Simulation summary

## Ga2O3 (gallium sesquioxide) (No. 12), (010) cleavage, β-Ga2O3 structure, setting b < c < a, β = 104°, interplanar spacing at the cut 1.52 Å, symmetric Ga+O termination
r2SCAN results
number of broken bonds per unit area: 17.3 per nm²
elastic stiffness C′_33 (x′_3 along the plane normal): 354 GPa

## TiC (titanium(IV) carbide) (No. 225), (210) cleavage, separated between two adjacent mixed Ti–C layers, originally 0.97 Å apart
r2SCAN results
number of broken bonds per unit area: 28.7 per nm²
elastic stiffness C′_33 (x′_3 along the plane normal): 523 GPa

## InAs (F-43m), cleavage on the (100) plane, cut between atomic planes 1.53 Å apart, with In outermost on one side and As on the other
r2SCAN results
number of broken bonds per unit area: 10.7 per nm²
elastic stiffness C′_33 (x′_3 along the plane normal): 82 GPa

## SiC (P63mc), cleavage on the (10-10) plane, wurtzite structure, cut between atomic planes 1.77 Å apart, with Si and C outermost on both sides
r2SCAN results
number of broken bonds per unit area: 12.9 per nm²
elastic stiffness C′_33 (x′_3 along the plane normal): 536 GPa

## HfSi2 (hafnium disilicide) (No. 63), (110) cleavage, C49-type, c < a < b, cut at a 0.70 Å plane spacing, symmetric Si termination
r2SCAN results
number of broken bonds per unit area: 36.5 per nm²
elastic stiffness C′_33 (x′_3 along the plane normal): 267 GPa

## Os (P63/mmc), cleavage on the (10-10) plane, cut between atomic planes 1.58 Å apart
r2SCAN results
number of broken bonds per unit area: 50.8 per nm²
elastic stiffness C′_33 (x′_3 along the plane normal): 790 GPa